First-principles data

| Formula | Space group | System | Theory | Remark | Surface energy γ [J/m²] |
|---|---|---|---|---|---|
| La3Pd2NiSn3 | P-62m | (10-10) surface, 6.6 Å film | optPBE-vdW | doubtful: it includes the strain energy of another functional's geometry | 1.1 |
| TlAt | Fm-3m | (001) surface, 14.0 Å film | hybrid DFT (HSE06) | - | 0.1 |
| TiCu₂ (101̄0) | P6/mmm | d_slab = 14.5 Å | EAM (force field) | - | 1.6 |
| La₃Co (001) | Pnma | d_slab = 9.7 Å | DFT (r2SCAN) | - | 0.9 |
| RhPt (110) | I4₁/amd | d_slab = 6.8 Å | DFT (r2SCAN) | - | 2.3 |
| Cs₂Li₃Br₅ (010) | C2/m | d_slab = 4.3 Å | hybrid DFT (HSE06) | - | 0.1 |
| magnesium dicarbide (110) | P4₂/mnm | d_slab = 8.3 Å | r²SCAN+rVV10 | - | 0.9 |
| V₈Au (100) | I4/mmm | d_slab = 13.3 Å | DFT (PBEsol) | doubtful: a missing or small moment may come from starting with too little spin, or none | 3.1 |
| Sr2FeO3 | Immm | (001) surface, 12.4 Å film | DFT (PBEsol) | doubtful | 0.6 |
| Tl₂TeCl₂Br₄ (110) | C2/m | d_slab = 11.9 Å | r²SCAN+rVV10 | - | 0.1 |
| Pd₃Au₂Al (010) | Cmmm | d_slab = 6.2 Å | DFT (LDA) | doubtful: it includes the strain energy of another functional's geometry | 2.0 |
| Zr₅NiZn₄ (101) | P4/mmm | d_slab = 9.6 Å | SevenNet-0 (machine-learned potential) | - | 1.8 |
| LaTiPt2Zn | I-4m2 | (100) surface, 8.1 Å film | DFT (r2SCAN) | - | 1.4 |
| SrLaCo (001) | Cmcm | d_slab = 9.8 Å | hybrid DFT (HSE06) | doubtful: it includes the strain energy of another functional's geometry | 0.5 |
| CdZn4Se2Te3 | Cm | (010) surface, 6.3 Å film | hybrid DFT (HSE06) | - | 0.3 |
| SrPt₂Si (112̄0) | P6₂22 | d_slab = 7.2 Å | DFT (r2SCAN) | - | 1.4 |
| In₃Al₂N₂P₃ (010) | Imm2 | d_slab = 3.8 Å | DFT (PBEsol) | - | 0.7 |
| CrAl (100) | P4/nmm | d_slab = 11.9 Å | DFT (LDA) | doubtful: it includes the strain energy of another functional's geometry | 2.9 |
| Mg₃Se₂Te (010) | Cc | d_slab = 13.0 Å | r²SCAN+rVV10 | doubtful: it includes the strain energy of another functional's geometry | 0.5 |
| MnCo3Al4 | P4/mmm | (110) surface, 6.0 Å film | PET-OMat-S (machine-learned potential) | - | 2.0 |
| TaRh₃ (0001) | P6₃/mmc | d_slab = 11.0 Å | WC | doubtful: it includes the strain energy of another functional's geometry | 2.7 |
| SrAl₂ (112̄0) | P6/mmm | d_slab = 6.9 Å | PET-OMat-S (machine-learned potential) | - | 0.9 |
| RbKCaH₄ (100) | I4mm | d_slab = 11.0 Å | hybrid DFT (HSE06) | - | 0.3 |
| TiAl₂ (001) | I4₁/amd | d_slab = 18.1 Å | PET-MAD-S 1.6 (machine-learned potential) | - | 1.7 |
| ZrCo2Al | Fm-3m | (110) surface, 6.4 Å film | hybrid DFT (HSE06) | doubtful: it includes the strain energy of another functional's geometry | 2.0 |
| V₄Pd₅ (001) | I4/mmm | d_slab = 5.5 Å | DFT (PBEsol) | - | 2.2 |
| BaCaC₂O₆ (010) | P2₁/m | d_slab = 7.8 Å | DFT (PBEsol) | - | 0.8 |
| NaAg₂Cl₃ (110) | I4/mmm | d_slab = 11.0 Å | hybrid DFT (HSE06) | - | 0.1 |
| PtNi₅ (101̄0) | P3̄m1 | d_slab = 6.6 Å | PET-OMat-S (machine-learned potential) | - | 2.1 |
| Al₂SiTe (110) | I4̄2d | d_slab = 18.9 Å | hybrid DFT (HSE06) | - | 0.7 |
| Rb₂HOBr (010) | P2₁/m | d_slab = 4.4 Å | hybrid DFT (HSE06) | - | 0.2 |
| CoPtNi₃ (110) | I4mm | d_slab = 3.6 Å | MACE-MPA-0 (machine-learned potential) | - | 2.1 |